Relaxed structures from a DFT study of these cases:
- tricarbonyl(trimethylenemethane)ruthenium adsorbed on a full inhibitor layer of butanoic acid (bound by nPrCOOH → C4H7O2* + ½ H2; 6.1 per nm²) on bare Cu(111)
- the reaction Ru(tmm)(CO)3 → Ru(tmm)(CO)2* + CO* (Ru(tmm)(CO)3 = tricarbonyl(trimethylenemethane)ruthenium) at a full inhibitor layer of butanoic acid (bound by nPrCOOH → C4H7O2* + ½ H2; 6.1 per nm²) on bare Cu(111)
- the reaction Ru(tmm)(CO)3 → Ru(CO)3* + tmm* (Ru(tmm)(CO)3 = tricarbonyl(trimethylenemethane)ruthenium) at a full inhibitor layer of butanoic acid (bound by nPrCOOH → C4H7O2* + ½ H2; 6.1 per nm²) on bare Cu(111)
- the reaction [C4H7O2]* + Ru(tmm)(CO)3 → [C4H7O2]Ru(tmm)(CO)2* + CO (Ru(tmm)(CO)3 = tricarbonyl(trimethylenemethane)ruthenium) at a full inhibitor layer of butanoic acid (bound by nPrCOOH → C4H7O2* + ½ H2; 6.1 per nm²) on bare Cu(111)
- tricarbonyl(trimethylenemethane)ruthenium adsorbed on a full inhibitor layer of butanoic acid (bound by nPrCOOH → C4H7O2* + ½ H2; 6.1 per nm²), less one molecule per cell, on bare Cu(111)
- the reaction Ru(tmm)(CO)3 → Ru(tmm)(CO)2* + CO* (Ru(tmm)(CO)3 = tricarbonyl(trimethylenemethane)ruthenium) at a full inhibitor layer of butanoic acid (bound by nPrCOOH → C4H7O2* + ½ H2; 6.1 per nm²), less one molecule per cell, on bare Cu(111)
- the reaction Ru(tmm)(CO)3 → Ru(CO)3* + tmm* (Ru(tmm)(CO)3 = tricarbonyl(trimethylenemethane)ruthenium) at a full inhibitor layer of butanoic acid (bound by nPrCOOH → C4H7O2* + ½ H2; 6.1 per nm²), less one molecule per cell, on bare Cu(111)
- the reaction [C4H7O2]* + Ru(tmm)(CO)3 → [C4H7O2]Ru(tmm)(CO)2* + CO (Ru(tmm)(CO)3 = tricarbonyl(trimethylenemethane)ruthenium) at a full inhibitor layer of butanoic acid (bound by nPrCOOH → C4H7O2* + ½ H2; 6.1 per nm²), less one molecule per cell, on bare Cu(111)

They can include metastable forms and reference structures, such as a clean host or a free molecule. Learned potentials proposed many of the starting structures, and made any amorphous part.

A slab (C32Cu108H56O16), relaxed in r2SCAN+rVV10 with the first 54 atoms held:
212
Lattice="13.0813 0 0 -6.5407 11.3288 0 0 0 27.5" pbc="T T F"
Cu 2.907 0 6
Cu 7.267 0 6
Cu 11.628 0 6
Cu 0.727 1.259 6
Cu 5.087 1.259 6
Cu 9.448 1.259 6
Cu -1.454 2.518 6
Cu 2.907 2.518 6
Cu 7.267 2.518 6
Cu 0.727 3.776 6
Cu 5.087 3.776 6
Cu 9.448 3.776 6
Cu -1.454 5.035 6
Cu 2.907 5.035 6
Cu 7.267 5.035 6
Cu -3.634 6.294 6
Cu 0.727 6.294 6
Cu 5.087 6.294 6
Cu -1.454 7.553 6
Cu 2.907 7.553 6
Cu 7.267 7.553 6
Cu -3.634 8.811 6
Cu 0.727 8.811 6
Cu 5.087 8.811 6
Cu -5.814 10.07 6
Cu -1.453 10.07 6
Cu 2.907 10.07 6
Cu 1.454 0 8.055
Cu 5.814 0 8.055
Cu 10.174 0 8.055
Cu -0.727 1.259 8.055
Cu 3.634 1.259 8.055
Cu 7.994 1.259 8.055
Cu 1.454 2.518 8.055
Cu 5.814 2.518 8.055
Cu 10.174 2.518 8.055
Cu -0.727 3.776 8.055
Cu 3.634 3.776 8.055
Cu 7.994 3.776 8.055
Cu -2.907 5.035 8.055
Cu 1.454 5.035 8.055
Cu 5.814 5.035 8.055
Cu -0.727 6.294 8.055
Cu 3.634 6.294 8.055
Cu 7.994 6.294 8.055
Cu -2.907 7.553 8.055
Cu 1.454 7.553 8.055
Cu 5.814 7.553 8.055
Cu -5.087 8.811 8.055
Cu -0.727 8.811 8.055
Cu 3.634 8.811 8.055
Cu -2.907 10.07 8.055
Cu 1.454 10.07 8.055
Cu 5.814 10.07 8.055
Cu 10.881 1.245 10.061
Cu 2.166 1.254 10.06
Cu -0.015 2.511 10.058
Cu 4.354 2.485 10.132
Cu 8.69 2.528 10.123
Cu 2.195 3.764 10.107
Cu 6.519 3.754 10.141
Cu 10.866 3.761 10.076
Cu 0.001 5.041 10.062
Cu 4.34 5.011 10.141
Cu -2.2 6.297 10.097
Cu 6.536 6.291 10.119
Cu 0.008 7.543 10.128
Cu 4.353 7.522 10.14
Cu 8.698 7.504 10.117
Cu -2.183 8.799 10.051
Cu 6.532 8.793 10.132
Cu -4.378 10.056 10.056
Cu 0.018 10.06 10.138
Cu 4.356 10.054 10.064
Cu -2.16 11.311 10.094
Cu 2.161 11.304 10.102
Cu 6.542 11.292 10.094
Cu 6.522 1.246 10.175
Cu 8.7 5.013 10.162
Cu 2.181 6.286 10.161
Cu 2.176 8.779 10.152
Cu 0.661 3.741 12.041
Cu -1.457 5.007 12.028
Cu -3.662 8.821 12.005
Cu -3.658 11.307 12.016
Cu 11.639 0.054 12.078
Cu 0.673 1.279 12.081
Cu 9.49 1.254 12.056
Cu 2.826 2.467 12.127
Cu 11.625 2.502 12.096
Cu 5.023 3.675 12.149
Cu 5.089 6.273 12.147
Cu -1.5 7.545 12.096
Cu 5.099 8.838 12.108
Cu -1.472 10.042 12.088
Cu 2.944 10.088 12.105
Cu 5.055 1.172 12.236
Cu 7.282 2.502 12.203
Cu 9.47 3.758 12.218
Cu 2.85 4.99 12.195
Cu 7.263 5.033 12.155
Cu 0.659 6.261 12.159
Cu 9.443 6.293 12.203
Cu 2.934 7.494 12.242
Cu 7.264 7.611 12.202
Cu 0.774 8.779 12.204
Cu -5.81 10.143 12.178
Cu 0.772 11.304 12.2
O 6.138 5.587 13.809
O -1.713 8.88 13.76
O 4.194 9.655 13.785
O 2.576 1.97 14.006
O 7.711 0.15 14.135
O 5.001 3.699 14.148
O 10.036 3.946 14.136
O 2.48 4.94 14.13
O 0.435 5.863 14.089
O -3.193 6.187 14.14
O -5.203 10.112 14.093
O 4.492 0.809 14.153
O 7.507 2.383 14.165
O 7.409 7.921 14.158
O 0.476 8.778 14.206
O 3.223 7.705 14.281
C 3.436 1.3 14.646
C 5.623 4.686 14.575
C -0.71 8.82 14.574
C 3.679 8.814 14.619
C 7.69 1.269 14.725
C -2.92 5.078 14.684
C 1.421 5.326 14.681
C 7.84 8.984 14.675
H 1.109 0.489 15.899
H 7.849 4.133 15.902
C 5.842 4.882 16.043
H -1.407 5.672 15.994
H 7.739 5.877 15.994
C -1.088 8.771 16.025
C 3.602 9.305 16.037
C 3.155 1.089 16.115
C -2.359 5.138 16.087
H -1.708 7.875 16.137
H -4.013 8.042 16.084
C -4.719 8.879 16.087
H 2.661 9.87 16.061
C 7.85 1.247 16.226
H 1.325 2.194 16.204
H -1.464 3.191 16.166
C 1.274 5.099 16.166
H -1.767 9.611 16.206
H 4.402 10.036 16.186
H 0.546 4.288 16.285
H 5.362 5.825 16.323
H -4.177 9.788 16.344
H 3.573 0.123 16.409
H 5.933 0.308 16.434
C 7.326 4.951 16.403
H 8.475 0.395 16.504
C 1.685 1.204 16.494
H 2.956 3.825 16.49
H 5.91 2.036 16.648
H 8.347 2.16 16.553
H 5.343 4.078 16.586
H 3.309 5.521 16.596
H 0.799 5.985 16.597
H 3.743 1.838 16.659
H -3.013 5.787 16.679
H 0.795 8.02 16.676
H 9.988 3.246 16.77
C -2.151 3.797 16.767
H 6.686 7.741 16.78
C 6.479 1.135 16.892
C 2.572 4.77 16.875
H 2.762 7.567 16.964
C 0.065 8.759 17.007
H 0.581 9.722 16.971
H 4.506 7.644 17.054
C 3.598 8.249 17.126
C 7.263 8.608 17.111
H 6.573 9.458 17.138
C 7.503 4.866 17.911
C 1.468 0.972 17.981
C -1.638 3.95 18.193
H -0.688 4.488 18.223
H 8.55 4.954 18.208
H 0.415 1.072 18.252
H 7.131 3.911 18.289
H -4.749 11.3 18.276
C 6.565 0.946 18.399
C 2.415 4.729 18.388
H 6.945 5.656 18.42
C -0.407 8.456 18.422
H -0.885 7.473 18.469
H 8.519 7.504 18.485
C 7.839 8.359 18.498
C 3.511 8.882 18.508
H 2.037 1.687 18.582
H 2.615 9.503 18.597
H 7.077 0.013 18.651
H -1.486 2.98 18.67
H 1.676 3.984 18.693
H 4.375 9.525 18.699
H 5.57 0.911 18.849
H -2.346 4.512 18.808
H 2.082 5.698 18.773
H -1.14 9.194 18.759
H 7.119 1.759 18.874
H 3.359 4.482 18.88
H -4.676 9.222 18.854
H 0.42 8.457 19.135
H 7.053 8.151 19.228
H 3.476 8.126 19.295

A slab (C32Cu108H56O16), relaxed in r2SCAN+rVV10 with the first 54 atoms held:
212
Lattice="13.0813 0 0 -6.5407 11.3288 0 0 0 27.5" pbc="T T F"
Cu 2.907 0 6
Cu 7.267 0 6
Cu 11.628 0 6
Cu 0.727 1.259 6
Cu 5.087 1.259 6
Cu 9.448 1.259 6
Cu -1.454 2.518 6
Cu 2.907 2.518 6
Cu 7.267 2.518 6
Cu 0.727 3.776 6
Cu 5.087 3.776 6
Cu 9.448 3.776 6
Cu -1.454 5.035 6
Cu 2.907 5.035 6
Cu 7.267 5.035 6
Cu -3.634 6.294 6
Cu 0.727 6.294 6
Cu 5.087 6.294 6
Cu -1.454 7.553 6
Cu 2.907 7.553 6
Cu 7.267 7.553 6
Cu -3.634 8.811 6
Cu 0.727 8.811 6
Cu 5.087 8.811 6
Cu -5.814 10.07 6
Cu -1.453 10.07 6
Cu 2.907 10.07 6
Cu 1.454 0 8.055
Cu 5.814 0 8.055
Cu 10.174 0 8.055
Cu -0.727 1.259 8.055
Cu 3.634 1.259 8.055
Cu 7.994 1.259 8.055
Cu 1.454 2.518 8.055
Cu 5.814 2.518 8.055
Cu 10.174 2.518 8.055
Cu -0.727 3.776 8.055
Cu 3.634 3.776 8.055
Cu 7.994 3.776 8.055
Cu -2.907 5.035 8.055
Cu 1.454 5.035 8.055
Cu 5.814 5.035 8.055
Cu -0.727 6.294 8.055
Cu 3.634 6.294 8.055
Cu 7.994 6.294 8.055
Cu -2.907 7.553 8.055
Cu 1.454 7.553 8.055
Cu 5.814 7.553 8.055
Cu -5.087 8.811 8.055
Cu -0.727 8.811 8.055
Cu 3.634 8.811 8.055
Cu -2.907 10.07 8.055
Cu 1.454 10.07 8.055
Cu 5.814 10.07 8.055
Cu 2.175 1.216 10.069
Cu 6.527 1.224 10.134
Cu 10.864 1.243 10.091
Cu 0.008 2.518 10.08
Cu 4.383 2.504 10.097
Cu 8.725 2.51 10.094
Cu 2.171 3.764 10.06
Cu 6.538 3.762 10.104
Cu 10.895 3.773 10.073
Cu -0.01 5.026 10.116
Cu 4.33 5.013 10.102
Cu 8.711 5.029 10.111
Cu -2.191 6.301 10.116
Cu 2.162 6.292 10.127
Cu 6.536 6.276 10.132
Cu -0.016 7.533 10.095
Cu 4.354 7.51 10.103
Cu -2.214 8.805 10.091
Cu 2.194 8.796 10.11
Cu 6.547 8.792 10.099
Cu -0.014 10.063 10.099
Cu 4.335 10.052 10.09
Cu -2.198 11.315 10.148
Cu 6.531 11.29 10.085
Cu 8.701 7.538 10.162
Cu -4.379 10.062 10.165
Cu 2.166 11.293 10.154
Cu 2.88 2.481 11.995
Cu 5.067 8.785 12.041
Cu 11.599 0.011 12.08
Cu 0.696 1.246 12.069
Cu -1.425 2.48 12.064
Cu 7.28 2.505 12.078
Cu 9.487 3.726 12.105
Cu 5.061 3.755 12.137
Cu -1.418 5.015 12.112
Cu 2.844 4.972 12.109
Cu 7.307 4.984 12.139
Cu 5.037 6.246 12.138
Cu -1.47 7.578 12.122
Cu 0.764 8.793 12.055
Cu -1.462 10.062 12.116
Cu 2.866 0.004 12.213
Cu 9.468 1.239 12.166
Cu 5.078 1.259 12.2
Cu 0.72 3.72 12.15
Cu -3.649 6.335 12.175
Cu 0.664 6.313 12.158
Cu 2.897 7.507 12.164
Cu 7.195 7.524 12.203
Cu -3.692 8.814 12.172
Cu 2.934 10.036 12.233
Cu 7.172 10.087 12.187
Cu 0.713 11.254 12.191
O 10.161 5.022 13.57
O -1.241 8.778 13.835
O 8.545 1.886 13.862
O 1.844 4.325 13.893
O 5.026 4.955 13.869
O 2.724 0.548 14.132
O 4.655 1.689 14.117
O 7.24 4.798 14.134
O 3.203 7.527 14.11
O -3.447 8.888 14.136
O 6.91 9.948 14.137
O 7.189 0.145 14.197
H -1.144 3.184 14.15
O 0.581 6.153 14.158
O 6.923 7.703 14.162
O 3.26 9.771 14.191
C 7.702 1.219 14.574
C 3.55 1.357 14.641
C 6.088 4.963 14.593
C 1.323 5.256 14.613
C -2.28 8.896 14.585
C 3.343 8.628 14.719
C 7.009 8.837 14.724
C -2.825 5.105 14.905
H 11.044 1.076 15.166
C -1.303 3.111 15.242
H -0.29 1.196 15.329
H 9.639 3.126 15.255
O -2.887 6.166 15.485
C 11.847 1.649 15.643
C 10.448 3.778 15.59
H -0.481 3.672 15.693
H 7.505 2.914 15.799
C 7.301 1.848 15.883
H 6.224 1.715 15.981
C 3.178 2.003 15.955
H 2.089 2.094 15.979
H 3.605 3.008 15.956
C 1.663 5.236 16.078
C 5.888 5.183 16.067
H 2.744 5.426 16.125
C -2.088 9.047 16.066
H 0.048 8.999 16.056
H -0.61 10.606 16.111
H 5.189 6.023 16.155
C 3.678 8.542 16.188
H 4.769 8.49 16.247
C 7.29 8.837 16.207
H -4.779 8.43 16.296
H -5.292 10.908 16.331
H 1.539 4.212 16.44
H 7.721 6.238 16.38
H -2.912 9.66 16.437
H 5.347 4.309 16.454
H -2.24 8.041 16.472
C -0.745 9.598 16.51
H 1.08 7.233 16.584
H 3.304 7.591 16.573
H 3.577 10.634 16.583
H 11.755 1.528 16.727
H 10.365 3.934 16.669
H 6.645 8.098 16.689
H 7.808 4.568 16.819
H -0.181 6.053 16.821
H 6.154 10.55 16.821
C 7.156 5.442 16.862
C 0.894 6.218 16.943
H 2.084 9.774 16.865
C 7.184 10.187 16.889
H 9.094 1.344 16.977
C 3.166 9.713 17.001
H 4.722 1.048 17.132
C 8.01 1.272 17.107
H 7.774 0.213 17.181
H 3.164 0.254 17.209
C 3.646 1.234 17.19
C -0.638 9.588 18.029
C 6.844 5.783 18.312
C -5.461 10.115 18.347
C 7.593 1.981 18.389
H 7.915 3.024 18.392
C 1.296 6.084 18.406
H 6.195 6.661 18.383
H -0.785 8.579 18.424
H -4.419 9.793 18.432
H 0.336 9.94 18.378
C 3.32 1.996 18.467
H 6.506 1.97 18.51
H 2.245 2.175 18.55
H 3.818 2.97 18.48
H 2.373 6.235 18.534
C 3.505 9.598 18.479
H -1.4 10.229 18.482
H 4.586 9.54 18.632
H 6.327 4.959 18.812
H 1.062 5.087 18.788
H -5.553 11.084 18.843
H 7.754 5.998 18.875
H 3.058 8.704 18.92
H 7.017 9.395 18.907
H 0.782 6.812 19.035
H 3.138 10.463 19.037
H 8.028 1.496 19.265
H 3.636 1.445 19.355

A slab (C39Cu108H62O19Ru), relaxed in r2SCAN+rVV10 with the first 54 atoms held:
229
Lattice="13.0813 0 0 -6.5407 11.3288 0 0 0 32.5" pbc="T T F"
Cu 2.907 0 6
Cu 7.267 0 6
Cu 11.628 0 6
Cu 0.727 1.259 6
Cu 5.087 1.259 6
Cu 9.448 1.259 6
Cu -1.454 2.518 6
Cu 2.907 2.518 6
Cu 7.267 2.518 6
Cu 0.727 3.776 6
Cu 5.087 3.776 6
Cu 9.448 3.776 6
Cu -1.454 5.035 6
Cu 2.907 5.035 6
Cu 7.267 5.035 6
Cu -3.634 6.294 6
Cu 0.727 6.294 6
Cu 5.087 6.294 6
Cu -1.454 7.553 6
Cu 2.907 7.553 6
Cu 7.267 7.553 6
Cu -3.634 8.811 6
Cu 0.727 8.811 6
Cu 5.087 8.811 6
Cu -5.814 10.07 6
Cu -1.453 10.07 6
Cu 2.907 10.07 6
Cu 1.454 0 8.056
Cu 5.814 0 8.056
Cu 10.174 0 8.056
Cu -0.727 1.259 8.056
Cu 3.634 1.259 8.056
Cu 7.994 1.259 8.056
Cu 1.454 2.518 8.056
Cu 5.814 2.518 8.056
Cu 10.174 2.518 8.056
Cu -0.727 3.776 8.056
Cu 3.634 3.776 8.056
Cu 7.994 3.776 8.056
Cu -2.907 5.035 8.056
Cu 1.454 5.035 8.056
Cu 5.814 5.035 8.056
Cu -0.727 6.294 8.056
Cu 3.634 6.294 8.056
Cu 7.994 6.294 8.056
Cu -2.907 7.553 8.056
Cu 1.454 7.553 8.056
Cu 5.814 7.553 8.056
Cu -5.087 8.811 8.056
Cu -0.727 8.811 8.056
Cu 3.634 8.811 8.056
Cu -2.907 10.07 8.056
Cu 1.454 10.07 8.056
Cu 5.814 10.07 8.056
Cu 2.188 1.235 10.102
Cu 6.532 1.236 10.102
Cu 10.868 1.248 10.078
Cu 0.003 2.503 10.057
Cu 4.333 2.507 10.136
Cu 8.704 2.507 10.064
Cu -2.173 3.791 10.083
Cu 2.181 3.764 10.122
Cu 6.523 3.753 10.127
Cu -0.02 5.045 10.122
Cu 4.342 4.989 10.13
Cu 8.689 5.026 10.095
Cu -2.184 6.29 10.124
Cu 6.538 6.272 10.118
Cu 0 7.528 10.102
Cu 4.343 7.523 10.093
Cu 8.689 7.537 10.123
Cu -2.206 8.785 10.09
Cu 2.194 8.791 10.118
Cu 6.544 8.795 10.099
Cu -4.375 10.056 10.149
Cu -0.007 10.061 10.107
Cu 4.341 10.055 10.087
Cu -2.193 11.284 10.099
Cu 2.158 11.302 10.14
Cu 6.542 11.297 10.088
Cu 2.185 6.289 10.153
Cu 9.464 3.777 12.039
Cu 5.082 8.805 12.049
Cu 11.607 0.021 12.073
Cu 5.072 1.204 12.074
Cu 0.685 1.257 12.072
Cu 9.478 1.283 12.116
Cu 7.285 2.471 12.106
Cu 11.63 2.506 12.056
Cu 0.667 3.754 12.067
Cu 5.062 6.245 12.073
Cu 9.415 6.268 12.115
Cu -1.44 7.531 12.124
Cu -3.687 8.75 12.13
Cu 0.776 8.786 12.074
Cu -1.457 10.013 12.115
Cu 2.823 2.488 12.192
Cu 5.092 3.696 12.211
Cu -1.499 5.006 12.235
Cu 2.901 4.995 12.186
Cu 7.271 5.002 12.178
Cu 0.722 6.273 12.164
Cu 7.189 7.527 12.191
Cu 2.943 7.569 12.232
Cu 2.914 10.096 12.181
Cu 7.204 10.105 12.184
Cu -3.638 11.295 12.156
Cu 0.669 11.273 12.204
O 8.476 1.948 13.799
O -1.25 8.8 13.811
O 3.515 0.188 14.025
O -2.038 5.659 14.038
O 2.519 2.19 14.144
H -0.269 3.129 14.146
O 7.269 4.793 14.121
O 2.754 5.082 14.12
O 0.819 6.221 14.095
O 6.815 7.79 14.11
O -3.447 8.525 14.067
O 7.141 10.007 14.145
O 3.228 10.125 14.136
O 7.175 0.187 14.227
O 5.422 3.518 14.159
O 3.386 7.889 14.156
H 10.341 3.252 14.521
C -2.299 8.689 14.545
H 11.445 1.001 14.61
C 7.933 1.1 14.61
C 3.157 1.233 14.66
C 6.346 4.175 14.724
C 1.791 5.664 14.688
C 7.077 8.878 14.707
C 3.475 9.023 14.71
H 0.062 0.862 15.075
C -0.706 2.893 15.136
C -1.922 5.103 15.193
C 12.216 1.394 15.287
C -2.044 3.609 15.287
H 0.015 3.265 15.866
H 4.451 2.062 16.019
C -2.185 8.8 16.029
H -0.192 9.573 15.975
C 8.291 1.269 16.06
C 3.617 1.354 16.083
H 6.021 6.364 16.105
C 3.938 9.075 16.143
H 9.172 0.633 16.221
H 8.635 2.294 16.206
C 6.342 4.263 16.231
C 1.739 5.67 16.189
O -1.704 5.787 16.218
C 7.349 8.793 16.187
H 11.906 1.153 16.309
H 10.627 3.363 16.269
H 8.215 8.131 16.278
H 4.528 8.178 16.335
H -2.787 9.679 16.288
H 4.583 9.952 16.251
H 4.04 0.398 16.396
H 3.455 4.454 16.439
H 7.671 5.926 16.403
H -4.698 10.645 16.355
H 0.985 4.926 16.474
H 1.302 6.619 16.503
H -2.702 7.937 16.454
H 7.098 3.579 16.625
H 5.377 3.922 16.604
H 3.778 6.151 16.638
H -0.323 7.927 16.565
C -0.792 8.912 16.607
C 6.644 5.684 16.69
H 6.527 8.258 16.66
H 6.281 1.469 16.77
H 2.281 2.868 16.822
H 6.707 10.735 16.82
H 0.365 11.181 16.833
C 3.054 5.368 16.879
H 2.161 10.001 16.948
C -5.483 10.108 16.89
C 7.172 0.889 17.016
H 1.712 1.248 17.103
C 2.609 1.867 17.103
H 2.179 8.26 17.087
C 2.807 9.149 17.17
H 8.899 4.392 17.55
C -0.869 9.419 18.04
H 9.13 6.802 18.067
H -1.335 10.408 18.076
C 6.418 5.891 18.179
C -0.59 3.637 18.378
C 9.513 4.172 18.415
Ru -1.596 5.211 18.36
C 2.879 5.228 18.385
H 5.358 5.848 18.422
C -5.109 9.911 18.352
C 7.53 1.098 18.478
C 3.24 1.866 18.489
H 4.135 2.494 18.513
H 6.793 6.863 18.507
H -4.162 9.374 18.451
H 0.113 9.492 18.508
O -0.079 2.616 18.572
H 2.028 4.586 18.62
C 3.368 9.256 18.581
H 8.463 0.588 18.738
H 7.654 2.157 18.71
H 9.568 3.136 18.723
H -1.475 8.749 18.652
H 3.964 10.166 18.7
H 3.544 0.855 18.772
H 6.931 5.133 18.773
H 4.018 8.405 18.804
H 3.754 4.785 18.86
H 2.695 6.194 18.856
C -0.238 6.367 18.949
C -3.338 6.532 18.918
H 7.209 9.329 18.876
H -5.012 10.867 18.87
H 6.747 0.708 19.129
H 2.547 2.233 19.245
H 2.571 9.268 19.326
C 9.704 5.191 19.396
O 0.511 7.043 19.512
H -3.114 7.327 19.62
C -2.353 4.879 20.36
H 10.815 3.857 20.708
H -2.075 5.639 21.081
O 7.407 2.817 24.216
C 7.326 3.051 25.315

A slab (C38Cu108H62O18Ru), relaxed in r2SCAN+rVV10 with the first 54 atoms held:
227
Lattice="13.0813 0 0 -6.5407 11.3288 0 0 0 32.5" pbc="T T F"
Cu 2.907 0 6
Cu 7.267 0 6
Cu 11.628 0 6
Cu 0.727 1.259 6
Cu 5.087 1.259 6
Cu 9.448 1.259 6
Cu -1.454 2.518 6
Cu 2.907 2.518 6
Cu 7.267 2.518 6
Cu 0.727 3.776 6
Cu 5.087 3.776 6
Cu 9.448 3.776 6
Cu -1.454 5.035 6
Cu 2.907 5.035 6
Cu 7.267 5.035 6
Cu -3.634 6.294 6
Cu 0.727 6.294 6
Cu 5.087 6.294 6
Cu -1.454 7.553 6
Cu 2.907 7.553 6
Cu 7.267 7.553 6
Cu -3.634 8.811 6
Cu 0.727 8.811 6
Cu 5.087 8.811 6
Cu -5.814 10.07 6
Cu -1.453 10.07 6
Cu 2.907 10.07 6
Cu 1.454 0 8.056
Cu 5.814 0 8.056
Cu 10.174 0 8.056
Cu -0.727 1.259 8.056
Cu 3.634 1.259 8.056
Cu 7.994 1.259 8.056
Cu 1.454 2.518 8.056
Cu 5.814 2.518 8.056
Cu 10.174 2.518 8.056
Cu -0.727 3.776 8.056
Cu 3.634 3.776 8.056
Cu 7.994 3.776 8.056
Cu -2.907 5.035 8.056
Cu 1.454 5.035 8.056
Cu 5.814 5.035 8.056
Cu -0.727 6.294 8.056
Cu 3.634 6.294 8.056
Cu 7.994 6.294 8.056
Cu -2.907 7.553 8.056
Cu 1.454 7.553 8.056
Cu 5.814 7.553 8.056
Cu -5.087 8.811 8.056
Cu -0.727 8.811 8.056
Cu 3.634 8.811 8.056
Cu -2.907 10.07 8.056
Cu 1.454 10.07 8.056
Cu 5.814 10.07 8.056
Cu 2.188 1.234 10.103
Cu 6.533 1.236 10.1
Cu 10.868 1.247 10.079
Cu 0.003 2.502 10.057
Cu 4.332 2.507 10.135
Cu 8.705 2.506 10.065
Cu -2.173 3.791 10.084
Cu 2.18 3.762 10.124
Cu 6.522 3.752 10.128
Cu -0.02 5.044 10.126
Cu 4.341 4.989 10.131
Cu 8.688 5.025 10.095
Cu -2.184 6.289 10.124
Cu 6.538 6.271 10.119
Cu 0 7.528 10.102
Cu 4.344 7.522 10.093
Cu 8.688 7.536 10.121
Cu -2.206 8.785 10.09
Cu 2.193 8.79 10.118
Cu 6.543 8.794 10.1
Cu -4.376 10.055 10.149
Cu -0.008 10.061 10.109
Cu 4.341 10.054 10.087
Cu -2.194 11.284 10.099
Cu 2.158 11.301 10.141
Cu 6.542 11.296 10.089
Cu 2.185 6.288 10.153
Cu 9.465 3.777 12.04
Cu 11.607 0.02 12.073
Cu 5.074 1.206 12.067
Cu 0.684 1.255 12.071
Cu 9.478 1.283 12.119
Cu 7.286 2.471 12.106
Cu 11.63 2.506 12.057
Cu 0.669 3.751 12.07
Cu 5.062 6.243 12.075
Cu 9.416 6.267 12.112
Cu -1.44 7.532 12.121
Cu -3.689 8.747 12.128
Cu 0.775 8.787 12.075
Cu 5.081 8.804 12.051
Cu -1.46 10.016 12.118
Cu 2.826 2.484 12.198
Cu 5.093 3.695 12.213
Cu -1.498 5.007 12.241
Cu 2.9 4.994 12.186
Cu 7.273 5 12.18
Cu 0.723 6.275 12.166
Cu 7.188 7.525 12.192
Cu 2.943 7.568 12.229
Cu 2.912 10.096 12.181
Cu 7.202 10.102 12.187
Cu -3.64 11.293 12.157
Cu 0.668 11.275 12.206
O 8.487 1.944 13.805
O -1.252 8.8 13.809
O 3.486 0.16 14.033
O 7.273 4.787 14.123
O 2.751 5.082 14.118
O -2.011 5.651 14.053
O 0.831 6.246 14.098
O 6.82 7.779 14.113
O 3.408 7.89 14.149
O -3.448 8.509 14.063
O 7.141 9.997 14.148
O 3.217 10.123 14.138
O 7.172 0.192 14.229
O 2.544 2.188 14.15
H -0.244 3.117 14.158
O 5.422 3.519 14.161
H 10.363 3.244 14.523
C -2.3 8.679 14.543
H 11.459 0.993 14.6
C 7.939 1.098 14.614
C 3.161 1.215 14.664
C 6.35 4.17 14.726
C 1.795 5.673 14.689
C 7.08 8.867 14.71
C 3.481 9.023 14.707
H 0.072 0.841 15.077
C -0.687 2.877 15.144
C -1.896 5.09 15.205
C 12.227 1.377 15.285
C -2.024 3.596 15.293
H 0.031 3.24 15.881
H 4.477 2.026 16.015
C -2.186 8.776 16.027
H -0.21 9.592 15.968
C 3.633 1.329 16.084
C 8.301 1.259 16.065
H 6.005 6.35 16.122
C 3.945 9.074 16.14
H 9.18 0.618 16.218
H 8.651 2.281 16.214
C 6.35 4.251 16.233
C 1.74 5.665 16.19
O -1.677 5.77 16.233
C 7.355 8.783 16.19
H 11.908 1.132 16.303
H 10.644 3.347 16.273
H 8.228 8.13 16.277
H 4.545 8.183 16.327
H -2.809 9.635 16.301
H 4.582 9.957 16.251
H 4.043 0.366 16.394
H 3.476 4.474 16.422
H 7.663 5.926 16.403
H -2.677 7.893 16.442
H -4.704 10.643 16.363
H 0.999 4.905 16.465
H 1.287 6.603 16.514
H -0.301 7.94 16.547
H 7.115 3.573 16.62
H 5.389 3.899 16.609
C -0.791 8.915 16.599
C 6.641 5.673 16.698
H 3.771 6.173 16.654
H 6.539 8.239 16.663
H 6.294 1.463 16.782
H 2.327 2.864 16.832
H 6.7 10.72 16.826
H 0.375 11.173 16.838
C 3.059 5.373 16.878
C -5.486 10.099 16.896
C 7.185 0.879 17.023
H 2.164 9.984 16.957
H 1.732 1.253 17.113
C 2.639 1.857 17.11
H 2.191 8.241 17.075
C 2.814 9.132 17.168
H 8.918 4.382 17.548
C -0.869 9.411 18.036
H 9.151 6.791 18.07
H -1.345 10.395 18.08
C 6.427 5.869 18.189
C -0.573 3.622 18.395
C 9.528 4.16 18.416
Ru -1.581 5.195 18.372
C 2.884 5.204 18.382
H 5.371 5.804 18.444
C -5.113 9.901 18.358
C 7.548 1.083 18.485
C 3.275 1.843 18.493
H 4.183 2.453 18.514
H 6.786 6.847 18.517
H -4.166 9.366 18.458
H 0.114 9.49 18.501
O -0.056 2.605 18.592
H 2.033 4.557 18.604
H -1.465 8.729 18.645
C 3.376 9.224 18.58
H 8.48 0.571 18.74
H 7.673 2.141 18.721
H 9.581 3.123 18.722
H 3.971 10.133 18.709
H 3.56 0.826 18.775
H 3.759 4.751 18.847
H 6.961 5.119 18.774
H 4.027 8.371 18.793
H 2.7 6.16 18.872
C -3.323 6.519 18.926
H 7.204 9.318 18.88
H -5.019 10.857 18.876
C -0.224 6.353 18.96
H 6.765 0.691 19.136
H 2.593 2.225 19.253
H 2.58 9.227 19.325
C 9.715 5.177 19.4
O 0.525 7.034 19.516
H -3.1 7.312 19.629
C -2.349 4.862 20.37
H 10.815 3.839 20.719
H -2.074 5.621 21.094
